First-principles data

DFT-r2SCAN run on AgAs2O6 in C2/m finished: largest sphere-integrated spin magnetic moment = 0.46 μB
r2SCAN+rVV10 run on CoTaTe3 in P2_1/m finished: largest sphere-integrated spin magnetic moment = 1.60 μB
r2SCAN+U run on MnSi(BO3)2 in R-3 finished: largest sphere-integrated spin magnetic moment = 4.35 μB
DFT-r2SCAN run on gadolinium disulfide in P2_1/c finished: largest sphere-integrated spin magnetic moment = 6.98 μB, stabilization energy of the best altermagnetic state over the best competing magnetic state = -1.0 meV per magnetic atom
r2SCAN+U run on BaFe(BO3)2 in P-1 finished: largest sphere-integrated spin magnetic moment = 3.57 μB
DFT-r2SCAN run on Na2PbNpO6 in P2_1/c finished: largest sphere-integrated spin magnetic moment = 1.01 μB, avg. spin splitting (VBM − 1 eV to VBM) = 0.014 eV, average spin splitting within 1 eV above the conduction band minimum = 0.009 eV, stabilization energy of the best altermagnetic state over the best competing magnetic state = -0.1 meV per magnetic atom
r2SCAN+rVV10 run on Rb3USn2S6 in C2/m finished: largest sphere-integrated spin magnetic moment = 1.25 μB
r2SCAN+U run on NaNi(CO3)(SO4) in P21 finished: largest sphere-integrated spin magnetic moment = 1.47 μB, stabilization energy of the best altermagnetic state over the best competing magnetic state = -7.8 meV per magnetic atom
r2SCAN+U+rVV10 run on Cs2NaMoBr6 in Fm-3m finished: largest sphere-integrated spin magnetic moment = 2.31 μB
DFT-r2SCAN run on NbCoNi2 in Amm2 finished: largest sphere-integrated spin magnetic moment = 0.93 μB, avg. spin splitting (VBM − 1 eV to VBM) = 0.065 eV, average spin splitting within 1 eV above the conduction band minimum = 0.056 eV, stabilization energy of the best altermagnetic state over the best competing magnetic state = -7.1 meV per magnetic atom
r2SCAN+rVV10 run on Cs2Ce2USe6 in C2/m finished: largest sphere-integrated spin magnetic moment = 2.00 μB
DFT-r2SCAN run on CaFeCoSi2 in I-4m2 finished: largest sphere-integrated spin magnetic moment = 1.55 μB